Calculated properties

anatase TiO2 with 1 Sr for Ti and 2 interstitial H in 16 formula units, lowest arrangement found, stress-free, space group C2, the ideal anatase cell's axes a ≤ b, single domain at 0 K and fixed strain by LDA (remark: the same calculation in r2SCAN+rVV10 missed its lab check) => dielectric constant along b between fields of ±1 MV/cm 39.2, induced polarization ΔPb at 1 MV/cm (E ∥ b, polarity with the weaker response) 3.37 μC/cm², dielectric energy density at 1 MV/cm applied in the less easily polarised sense of the b axis 1.67 J/cm³, ΔPb from 0 to 1 MV/cm (E ∥ b, softer sense) 3.40 μC/cm², energy storage density at 1 MV/cm along b, in the softer direction 1.70 J/cm³
adsorbed (CH₃)₃CNH₂ on Mo(111) by detailed balance with unit sticking on rev-vdW-DF2 (remark: this method missed its lab check on binding energies) => log10 k_des (s⁻¹) at 200 °C 2.9, log10 k_des (s⁻¹) at 300 °C 5.2, log10 k_des (s⁻¹) at 400 °C 6.9